formula  theory  remark  result
the gas-phase oxidative addition MoI4 + NH3 → MoH(NH2)I4  r²SCAN-D4//ωB97X-D3(BJ)  the same calculation in ωB97M-V missed its lab check on activation energies  transition-state enthalpy relative to the separated reactants at 298 K for the triplet pathway 160.5 kJ/mol
the gas-phase reaction SiMe3(OEt) + HF → SiMe3F + EtOH  transition-state theory on CCSD(T)//PBE0-D3(BJ)  not checked against measurements; the barrier from the reactants' complex may be much higher  log10(k′/s⁻¹), with k′ the pseudo-first-order rate constant at 100 Pa co-reactant and 200 °C -6.3; log10(k′/s⁻¹), with k′ the pseudo-first-order rate constant at 100 Pa co-reactant and 300 °C -4.8; log10(k′/s⁻¹), with k′ the pseudo-first-order rate constant at 100 Pa co-reactant and 400 °C -3.8